magnesite (MgCO3) in R-3c by r2SCAN+rVV10 => modulus of elasticity in shear 74 GPa, Young's modulus of elasticity 185 GPa [expt.: shear modulus = 68 GPa (magnesite, single crystal, 298 K, isotropic average), Young's modulus = 169.7 GPa (magnesite)]